Simulation summary

Q: What does HISS give for P substituting for As in CaTaAs2 (R-3m) (1 in 14)?
A: The mean density of states in a window of roughly ±0.4 eV centred on E$_{F}$ is 0.331 states/eV per atom.

Task: estimate the DFT (PBEsol) result for a $\mathrm{C_{N}}$ center (next to 4 Ga) in Ga$_{3}$AlN$_{2}$P$_{2}$ (No. 160) (with 12.5% carbon).
Answer: mean density of states in a window of roughly ±0.4 eV centred on E$_{F}$ 0.106 states/eV per atom

Task: estimate the DFT (r2SCAN) result for a $\mathrm{H_{i}}^{×}$ center in Hf$_{2}$N (dihafnium nitride) (No. 58) (24-atom host supercell).
Answer: mean density of states in a window of roughly ±0.4 eV centred on E$_{F}$ 0.374 states/eV per atom

Task: estimate the DFT (PBEsol) result for Ti2CGe (R-3m).
Answer: mean density of states in a window of roughly ±0.4 eV centred on E$_{F}$ 0.514 states/eV per atom

Q: What does v2-sregTM give for Zr$_{6}$MnSi$_{2}$ (No. 189)?
A: The mean density of states in a window of roughly ±0.4 eV centred on E$_{F}$ is 1.072 states/eV per atom.

Task: estimate the MS-PBEl result for a $\mathrm{V_{Ru}}^{×}$ center in Sr$_{2}$RuRhGe$_{2}$ (No. 115) (24-atom host supercell).
Answer: mean density of states in a window of roughly ±0.4 eV centred on E$_{F}$ 0.556 states/eV per atom

Q: What does GAM give for L12 titanium trialuminide?
A: The mean density of states in a window of roughly ±0.4 eV centred on E$_{F}$ is 0.586 states/eV per atom.

Task: estimate the DFT (r2SCAN) result for a $\mathrm{As_{Ge}}$ center in W$_{2}$GeSi$_{3}$ (No. 11) (1 out of 4).
Answer: mean density of states in a window of roughly ±0.4 eV centred on E$_{F}$ 0.168 states/eV per atom

Task: estimate the DFT (r2SCAN) result for a $\mathrm{Ge_{As}}$ center in Ba$_{4}$As (No. 221) (with 25% germanium) (remark: doubtful).
Answer: mean density of states in a window of roughly ±0.4 eV centred on E$_{F}$ 1.002 states/eV per atom

Task: estimate the optB88-vdW result for a $\mathrm{Tl_{In}}$ center (3-fold site) in In$_{2}$S (indium(I) sulfide) (No. 166) (1 out of 16).
Answer: mean density of states in a window of roughly ±0.4 eV centred on E$_{F}$ 0.333 states/eV per atom

Q: What does DFT-LDA give for UIr$_{2}$Si$_{2}$ (No. 139)?
A: The mean density of states in a window of roughly ±0.4 eV centred on E$_{F}$ is 1.489 states/eV per atom and the largest local spin magnetic moment μ$_{spin}$ is 1.504 μ_B.
Measurements on UIr2Si2 (CaBe2Ge2 type, P4/nmm) find an ordered moment of 0.1 μB (for U, neutron diffraction).

Task: estimate the vdW-DF2 result for a $\mathrm{N_{C}}$ center in Ti$_{3}$TaC (No. 12) (1 out of 6).
Answer: mean density of states in a window of roughly ±0.4 eV centred on E$_{F}$ 1.009 states/eV per atom

Task: estimate the SG4 result for Bi substituting for W in ZnWN2 (P63mc) (1 in 8).
Answer: mean density of states in a window of roughly ±0.4 eV centred on E$_{F}$ 0.157 states/eV per atom

Task: estimate the DFT (PBEsol) result for a $\mathrm{Zr_{Mg}}^{×}$ center in Mg$_{4}$Zr$_{5}$ (No. 139) (27-atom host supercell).
Answer: mean density of states in a window of roughly ±0.4 eV centred on E$_{F}$ 1.011 states/eV per atom

Q: What does rev-vdW-DF2 give for a $\mathrm{Sb_{Sn}}$ center (site 1 of 3) in La$_{2}$Pd$_{3}$ZnSn$_{4}$ (No. 21) (1 out of 12)?
A: The mean density of states in a window of roughly ±0.4 eV centred on E$_{F}$ is 0.439 states/eV per atom.

Task: estimate the hybrid DFT (HSE06) result for a $\mathrm{V_{Te}}^{×}$ center (site 2 of 2) in La$_{8}$PtAs$_{3}$Te$_{4}$ (No. 166) (32-atom host supercell).
Answer: mean density of states in a window of roughly ±0.4 eV centred on E$_{F}$ 0.572 states/eV per atom

Q: What does revTPSS give for a $\mathrm{Bi_{Ge}}$ center in IrNiGe$_{2}$Si$_{2}$ (No. 166) (1 out of 8)?
A: The mean density of states in a window of roughly ±0.4 eV centred on E$_{F}$ is 0.315 states/eV per atom.

Task: estimate the optB88-vdW result for Ta2Nb4CN5 (C2/m).
Answer: mean density of states in a window of roughly ±0.4 eV centred on E$_{F}$ 0.290 states/eV per atom

Q: What does optPBE-vdW give for ZrWN (No. 129)?
A: The mean density of states in a window of roughly ±0.4 eV centred on E$_{F}$ is 0.902 states/eV per atom.

Q: What does r2SCAN+D3(BJ)-ATM give for a $\mathrm{Va_{Al}}^{×}$ center in V$_{2}$AlN (No. 194) (32-atom host supercell)?
A: The mean density of states in a window of roughly ±0.4 eV centred on E$_{F}$ is 0.652 states/eV per atom.

Q: What does DFT-LDA give for Ca9In4 (I4/m)?
A: The mean density of states in a window of roughly ±0.4 eV centred on E$_{F}$ is 0.847 states/eV per atom.

Q: What does DFT (PBEsol) give for Rh$_{5}$Ni$_{2}$ (No. 139)?
A: The mean density of states in a window of roughly ±0.4 eV centred on E$_{F}$ is 1.551 states/eV per atom, the spin polarization P close to the Fermi level is -9.07 % and the largest local spin magnetic moment μ$_{spin}$ is 0.403 μ_B.

Q: What does rVV10 give for a $\mathrm{C_{Se}}$ center (site 1 of 4) in 4Hc-tantalum diselenide (1 out of 24)?
A: The mean density of states in a window of roughly ±0.4 eV centred on E$_{F}$ is 0.624 states/eV per atom.

Task: estimate the BEEF-vdW result for IrRh$_{2}$Ni$_{5}$ (No. 139).
Answer: mean density of states in a window of roughly ±0.4 eV centred on E$_{F}$ 1.619 states/eV per atom, spin polarization P close to the Fermi level -23.83 % and largest local spin magnetic moment μ$_{spin}$ 0.767 μ_B

Task: estimate the r2SCAN+SOC result for a $\mathrm{Zr_{Y}}$ center (3-fold site) in Y$_{2}$PTe (No. 160) (1 out of 14).
Answer: mean density of states in a window of roughly ±0.4 eV centred on E$_{F}$ 0.403 states/eV per atom

Q: What does r2SCAN+rVV10 give for Mn substituting for Mg (next to 10 Al and 2 Mg) in Mg3Al13 (Amm2) (1 in 6)?
A: The mean density of states in a window of roughly ±0.4 eV centred on E$_{F}$ is 0.349 states/eV per atom, the spin polarization P close to the Fermi level is -2.85 %, the net spin magnetic moment per cell is 3.372 μ_B and the largest local spin magnetic moment μ$_{spin}$ is 3.640 μ_B.

Task: estimate the DFT (PBEsol) result for a $\mathrm{In_{Au}}$ center (next to 6 Al and 4 Au) in Au$_{3}$Al$_{2}$ (No. 62) (1 out of 24).
Answer: mean density of states in a window of roughly ±0.4 eV centred on E$_{F}$ 0.229 states/eV per atom

Task: estimate the v2-sregTM result for a $\mathrm{Al_{Cr}}^{×}$ center in CrAl (No. 74) (36-atom host supercell) (remark: doubtful).
Answer: mean density of states in a window of roughly ±0.4 eV centred on E$_{F}$ 0.602 states/eV per atom, spin polarization P close to the Fermi level -5.00 %, net spin magnetic moment per cell 1.096 μ_B and largest local spin magnetic moment μ$_{spin}$ 1.504 μ_B

Q: What does N12-SX give for corundum-type Ti2O3 (R-3c)?
A: The mean density of states in a window of roughly ±0.4 eV centred on E$_{F}$ is 0.114 states/eV per atom.

Q: What does DFT (r2SCAN) give for a $\mathrm{Pd_{Pt}}^{×}$ center (site 5 of 5) in RuPt$_{14}$Pd (No. 123) (32-atom host supercell)?
A: The mean density of states in a window of roughly ±0.4 eV centred on E$_{F}$ is 1.422 states/eV per atom.

Q: What does MS-PBEl give for a $\mathrm{V_{W}}^{×}$ center (next to 6 Mo and 2 W) in Nb$_{2}$W$_{5}$Mo$_{5}$ (No. 12) (36-atom host supercell)?
A: The mean density of states in a window of roughly ±0.4 eV centred on E$_{F}$ is 0.564 states/eV per atom.

Q: What does hybrid DFT (HSE06) give for FeIr3Ag2Rh10 (Pmm2) (close pair)?
A: The mean density of states in a window of roughly ±0.4 eV centred on E$_{F}$ is 0.763 states/eV per atom, the spin polarization P close to the Fermi level is -2.64 % and the largest local spin magnetic moment μ$_{spin}$ is 3.650 μ_B.